Simulation summary

Task: estimate the r2SCAN+U result for LiMn2F7 (space group C2/c).
Answer: enthalpy of formation -2.86 eV atom⁻¹

Q: What does r2SCAN+rVV10 give for BaPb2MnSe4 (space group Cmcm)?
A: The enthalpy of formation is -1.13 eV atom⁻¹.

Task: estimate the DFT (r2SCAN) result for YAuSe2 (space group P-421m).
Answer: enthalpy of formation -1.31 eV atom⁻¹

Task: estimate the DFT (r2SCAN) result for PbCu4(SeO3)4Br2 (space group C2/c).
Answer: enthalpy of formation -0.83 eV atom⁻¹